r2SCAN meta-GGA run on Zr6CuGe2 in No. 189 finished: formation enthalpy = -0.53 eV/atom